Calculated properties

According to r2SCAN, MnSnAl in P42/mmc (remark: doubtful) has a shear modulus (Hill average) of 48.44 GPa, a Young's modulus (Hill average) of 119.7 GPa, an elastic constant C11 of 171.1 GPa, an elastic constant C12 of 11.56 GPa, an elastic constant C13 of 41.01 GPa and an elastic constant C33 of 149.7 GPa.

According to SevenNet-0 (machine-learned potential), Pd2PtCu in P4/mmm, tetragonal has a shear modulus (Hill average) of 51.18 GPa, a Young's modulus (Hill average) of 141.5 GPa, an elastic constant C11 of 289.2 GPa, an elastic constant C12 of 131.6 GPa, an elastic constant C13 of 185.9 GPa and an elastic constant C33 of 219.4 GPa.

According to PET-OMat-S (machine-learned potential), YFeB2O6 in R-3 (remark: not the ground state) has a shear modulus (Hill average) of 66.37 GPa, a Young's modulus (Hill average) of 173.3 GPa, an elastic constant C11 of 293.5 GPa, an elastic constant C12 of 116.9 GPa, an elastic constant C13 of 95.63 GPa and an elastic constant C33 of 181.7 GPa.

At the MACE-MPA-0 (machine-learned potential) level, In3GaAl2Sb6 in Cm, monoclinic shows a shear modulus (Hill average) of 20.67 GPa, a Young's modulus (Hill average) of 53.82 GPa, a highest zone-centre vibration of the computed cell of 288.0 cm⁻¹, an energy of mixing from Ga2AlSb3 and In2AlSb3 in the Cm structure of -1.591 meV/atom, a Poisson's ratio (Hill average) of 0.302 and a Vickers hardness (empirical estimate) of 3.122 GPa.

At the PBEsol level, Cu2HfS3 in C2/m, monoclinic shows a shear modulus (Hill average) of 25.82 GPa, a Young's modulus (Hill average) of 68.00 GPa, a Poisson's ratio (Hill average) of 0.317, a longitudinal speed of sound in a polycrystal of 3.929 km/s and a transverse speed of sound in a polycrystal of 2.035 km/s.

According to PBEsol, KNaAl2Si2 in P4mm has a shear modulus (Hill average) of 17.83 GPa, a Young's modulus (Hill average) of 44.40 GPa, an elastic constant C11 of 72.12 GPa, an elastic constant C12 of 33.45 GPa, an elastic constant C13 of 15.53 GPa and an elastic constant C33 of 27.69 GPa.

According to PET-OMat-S (machine-learned potential), Hf2RuNi in P4/mmm has a shear modulus (Hill average) of 57.97 GPa, a Young's modulus (Hill average) of 155.9 GPa, an elastic constant C11 of 262.2 GPa, an elastic constant C12 of 110.6 GPa, an elastic constant C13 of 135.7 GPa and an elastic constant C33 of 215.3 GPa.

At the PET-MAD-S 1.6 (machine-learned potential) level, Al6P3As2Sb in P-4m2, tetragonal shows a shear modulus (Hill average) of 40.12 GPa, a Young's modulus (Hill average) of 100.9 GPa, an elastic constant C11 of 127.8 GPa, an elastic constant C12 of 28.08 GPa, an elastic constant C13 of 51.62 GPa and an elastic constant C33 of 106.0 GPa.

At the PET-OMat-S (machine-learned potential) level, SrNiMn2 in R3m, rhombohedral (remark: not the ground state) shows a shear modulus (Hill average) of 20.66 GPa, a Young's modulus (Hill average) of 52.42 GPa, an elastic constant C11 of 79.85 GPa, an elastic constant C12 of 27.00 GPa, an elastic constant C13 of 16.65 GPa and an elastic constant C33 of 63.72 GPa.

At the HSE06 level, NaLaLi2Cl6 in R3, rhombohedral shows a shear modulus (Hill average) of 8.83 GPa, a Young's modulus (Hill average) of 22.76 GPa, an elastic constant C11 of 35.97 GPa, an elastic constant C12 of 17.63 GPa, an elastic constant C13 of 8.82 GPa and an elastic constant C33 of 24.61 GPa.

According to r2SCAN, Cu2GaBSe4 in I-4, tetragonal has a shear modulus (Hill average) of 40.10 GPa, a Young's modulus (Hill average) of 103.2 GPa, a highest zone-centre vibration of the computed cell of 533.7 cm⁻¹, an energy of mixing from CuGaSe2 and CuBSe2 in the I-42d structure of 10.15 meV/atom, a Poisson's ratio (Hill average) of 0.287 and a longitudinal speed of sound in a polycrystal of 4.884 km/s.

At the PET-OMAD-S (machine-learned potential) level, Na2CaPbBr6 in R3, rhombohedral shows a shear modulus (Hill average) of 7.18 GPa, a Young's modulus (Hill average) of 19.30 GPa, an elastic constant C11 of 29.47 GPa, an elastic constant C12 of 16.23 GPa, an elastic constant C13 of 16.92 GPa and an elastic constant C33 of 27.18 GPa.

According to MACE-MPA-0 (machine-learned potential), SrTiIrGa in F-43m, cubic has a shear modulus (Hill average) of 7.73 GPa, a Young's modulus (Hill average) of 22.68 GPa, an elastic constant C11 of 154.6 GPa, an elastic constant C12 of 98.04 GPa, an elastic constant C44 of 1.89 GPa and a Poisson's ratio (Hill average) of 0.468.

At the LDA level, Ga2GeTe in I-42d, tetragonal shows a shear modulus (Hill average) of 33.11 GPa, a Young's modulus (Hill average) of 82.92 GPa, an elastic constant C11 of 86.11 GPa, an elastic constant C12 of 41.16 GPa and an elastic constant C13 of 39.79 GPa.

At the PET-OMat-S (machine-learned potential) level, Gd3MoO6 in R-3, rhombohedral shows a shear modulus (Hill average) of 52.05 GPa, a Young's modulus (Hill average) of 138.4 GPa, an elastic constant C11 of 222.0 GPa, an elastic constant C12 of 93.30 GPa, an elastic constant C13 of 108.2 GPa and an elastic constant C33 of 165.5 GPa.

At the PBEsol level, PbRuTeO6 in P312 shows a shear modulus (Hill average) of 44.42 GPa, a Young's modulus (Hill average) of 116.1 GPa, an elastic constant C11 of 220.5 GPa, an elastic constant C12 of 114.8 GPa, an elastic constant C13 of 59.89 GPa and an elastic constant C33 of 98.73 GPa.